Calculated properties

interstitial N at the (112)[1-10] symmetric tilt grain boundary in C11b MoSi2, 1.22 solute atoms per nm² by PBEsol (remark: not checked against measurements) → segregation energy from the same sort of site in bulk MoSi₂ (negative if bound) at the most stable site -1.23 eV